{"formula": "amorphous-phase InGaZnO₄", "case": "mean spectrum of 8 random O atoms, quenched structure 2, no defects, broadening of 1 eV, energy axis shifted so the ZnO peak matches experiment", "xc": "LAK with a full core hole on r²SCAN geometries", "remark": "such values missed their lab check; a learned potential made the glass", "O K-edge absorption threshold (taken at a cross-section of 0.25 Mb) [eV]": 531.78, "absorption-weighted mean photon energy ⟨E⟩ at the O K edge from 528 to 548 eV [eV]": 538.32, "O K-edge XAS peak position (1st of 2 peaks) [eV]": 533.6, "absorption peak position E_peak at the O K edge (peak 2 of 2) [eV]": 537.5}
{"formula": "an isolated pair of neutral Sn and Ta atoms", "case": "lowest electronic state found, relative to the separate atoms", "xc": "scalar-relativistic Hartree-Fock", "remark": "not checked against measurements", "energy relative to the separated atoms at R = 0.4 Å [eV]": 8082.6, "energy relative to the separated atoms at R = 0.45 Å [eV]": 5566.0, "energy relative to the separated atoms at R = 0.5 Å [eV]": 3949.8, "energy relative to the separated atoms at R = 0.6 Å [eV]": 2147.3, "energy relative to the separated atoms at R = 0.7 Å [eV]": 1232.2, "energy relative to the separated atoms at R = 0.8 Å [eV]": 726.3}
{"formula": "H abstraction from adsorbed cyclo[CH₂CH₂CH₂CH₂CH₂] giving adsorbed cyclo[CH₂CH₂CH₂CH₂CH] and adsorbed H on Ru/Si-terminated CsCl-type RuSi(110)", "xc": "harmonic transition-state theory on rev-vdW-DF2", "remark": "this method missed its lab check on barriers", "log10 k_fwd (s⁻¹) at 200 °C": 2.3, "log10 k_fwd (s⁻¹) at 300 °C": 4.1, "log10 k_fwd (s⁻¹) at 400 °C": 5.4, "lg(k_rev/s⁻¹) at 300 °C, site-normalised, unit coverages": 9.0, "reactive sticking coefficient at 300 °C (log10)": -7.4}
{"formula": "gas-phase dissociation SbH2(OEt)⁺ → SbH2 + OEt⁺ (rearranged)", "xc": "ωB97M-V//ωB97X-D3(BJ)", "remark": "not checked against measurements", "D(0 K) [eV]": 0.04}
{"formula": "cubic Al", "sg": "Fm-3m", "case": "phosphorus in an interstitial position", "xc": "DFT (r2SCAN)", "remark": "not checked against measurements; a host atom left its site as it relaxed; may not be converged with the cell's size", "site energy of P relative to its most favourable site, E_f − E_f,min [eV]": 1.70}
{"formula": "amorphous silicon oxyfluoride (SiOF) whose F atomic fraction is 7% (represented by Si₃₆F₈O₆₈)", "case": "one triplet O2 molecule, at the bottleneck of one simulation cell, in a ring of 9 Si and 9 O, centered 1.72 Å from the nearest atom of the unperturbed glass, shortest contact O–F 2.45 Å", "xc": "r²SCAN+rVV10", "remark": "not checked against measurements; the glass is a bond-switching model; the search can miss sites where the gas takes an electron or reacts", "permeation activation energy E_P (maximum along the most favorable pathway through the glass, measured from the free gas) [eV]": 0.68, "migration energy E_m (deepest site to the peak of the lowest-barrier path across the glass) [eV]": 0.99, "ΔZPE (permeation barrier) [eV]": 0.04}
{"formula": "gaseous ZnHF", "case": "name: fluorohydridozinc", "xc": "r²SCAN-D4//ωB97X-D3(BJ)", "remark": "not checked against measurements", "ionization energy without geometry relaxation [eV]": 12.50, "IP_ad [eV]": 12.19, "adiabatic electron affinity [eV]": 0.16, "anion VDE [eV]": 1.18}
{"formula": "amorphous indium zinc oxide with an atomic In:Zn ratio of 1:1", "case": "O atom (bonded to 2 In and 2 Zn; 3.21 Å from the defect) at an O vacancy holding one H (charge -1; as H on metal; the missing O was bonded to 3 In and 1 Zn; nearest metals In at 1.7 Å, In at 2.3 Å, In at 2.5 Å, In at 2.5 Å and Zn at 3.5 Å)", "xc": "HSE06 on r²SCAN geometries", "remark": "such values missed their lab check; a learned potential made the glass; it may ionize in a larger cell; metals trap two of the electrons, and in HSE06 such forms are almost never as stable as charge +1; the sign means little, as η is near 1", "NQCC C_Q for ¹⁷O [MHz]": 1.41}
{"formula": "amorphous indium gallium oxide with an atomic In:Ga ratio of 1:2", "case": "Ga atom (bonded to 5 O at 1.83 to 2.12 Å), pristine, quenched model 1", "xc": "r²SCAN with semicore states", "remark": "such values missed their lab check; a learned potential made the glass", "C_Q(⁷¹Ga) [MHz]": -13.3}
{"formula": "initially bare wurtzite-structure ZnO(10-10) in which each of 8.9 O per nm² has been replaced by 2 F", "case": "surface area of 1.34 nm² per cell", "xc": "r²SCAN+rVV10", "valence band maximum of the slab relative to vacuum [eV]": -7.70, "CBM of the slab vs. vacuum [eV]": -6.31}
{"formula": "amorphous mixed oxide of indium, gallium and zinc in the atomic proportions 3:1:2", "case": "In atom (bonded to 5 O at 2.06 to 2.22 Å), pristine, quenched model 3", "xc": "HSE06 on r²SCAN geometries", "remark": "such values missed their lab check, which had only other elements; a learned potential made the glass", "¹¹⁵In NQCC (C_Q) [MHz]": 210}
{"formula": "cubic O₃Y₂", "case": "yttrium-site zinc, lowest-energy configuration for each charge state", "xc": "hybrid DFT (HSE06)", "remark": "it may have changed its form; not checked against measurements", "change in charged-state formation energy at E_F = VBM, q = -1, hydrostatic ΔV/V = +1.5% [meV]": 46, "E_f(ε) − E_f(0) for charge state q = -1 with E_F at the VBM, biaxial strain ε = +2% in the (001) plane, most favorable orientation [meV]": -35}
{"formula": "adsorbate-free CoSi₂(111) cut to expose an intact Si-Co-Si sandwich layer", "case": "surface Co atom (bonded to 7 Si, and to Br of the adsorbate; 0.5 Å below the adsorbate-free surface's top heavy atom; one of 2 alike) beside reacted Br2 (split into 2 × Br (on Co and Si)), 0.91 nm⁻² coverage", "xc": "PBEsol ΔSCF on r²SCAN+rVV10 geometries", "remark": "its lab check passed, but had no case like this; its calibration, in a metal, may not carry over; other products may be lower", "Co 2p3/2 core-level binding energy (CLBE, Fermi-level reference, aligned to one measured peak) [eV]": 778.30}
{"formula": "CH₃C* on Al/Ir-terminated IrAl(110)", "case": "in-plane cell area 1.02 nm²", "xc": "RPBE//rev-vdW-DF2", "remark": "not checked against measurements; lies above a mixture of thinner and denser layers in rev-vdW-DF2", "average formation energy per adsorbed species at 8.8 per square nanometre, relative to CH₄ and H₂ in the gas phase [eV]": 3.29}
{"formula": "cristobalite-like GeSe₂", "sg": "I-42d", "case": "germanium-site zirconium", "xc": "DD-RSH-CAM", "remark": "less sure for a partly filled d or f shell", "ε(0/2-) − E_v [eV]": 2.07, "E_c − ε(0/2-) [eV]": 0.80}
{"formula": "model native oxide of Mo: a-MoO₃, 4.1 OH nm⁻²", "case": "reaction O-H* + Ru(dmpd)2 → O-Ru(dmpd)* + Hdmpd (Ru(dmpd)2 = bis(2,4-dimethylpentadienyl)ruthenium), surface cell area 1.46 nm², p = 10 Pa", "xc": "transition-state theory on rev-vdW-DF2//r²SCAN+rVV10", "remark": "this method missed its lab check on sticking probabilities; an upper limit; from a constrained structure, not a true saddle; one patch of a glass that a learned potential made; with estimated vibrations", "log10 of the reaction probability at 250 °C": -10.2}